Simulation summary

Compound	System	Theory	Remark	E_ad (negative values indicate attraction to the surface) [eV]
HI adsorbate on the (101) surface of α-cristobalite SiO2 bearing 2.4 Me3SiO– and 2.4 OH groups per nm²	molecular adsorption, coverage 0.61 nm⁻²	rev-vdW-DF2//r2SCAN+rVV10	not checked against measurements; one of several forms of this termination	-0.31